Simulation summary

compound	case	theory	remark	rate of uptake on bare silicon normalised to that on Al2O3 (log10 of the ratio, 400 °C)	rate of uptake on bare silicon normalised to that on Al2O3 (log10 of the ratio, 500 °C)	rate of uptake on bare silicon normalised to that on Al2O3 (log10 of the ratio, 600 °C)
bare Si(100)-p(2x2) slab with buckled dimers compared with an amorphous Al2O3 slab terminated by 7.2 OH per nm²	initial uptake of SiH3Cl with no inhibitor, p_precursor = 10 Pa	transition-state theory on optB88-vdW//r2SCAN+rVV10 (no better than guessing on published processes)	r2SCAN+rVV10 missed its lab check on sticking probabilities; first steps on ideal surfaces, not a film's selectivity; one patch of a glass that a learned potential made; the slab has a lower form; this approach missed its lab check on selectivity; uptake on Al2O3 may be too high	1.3	1.2	0.4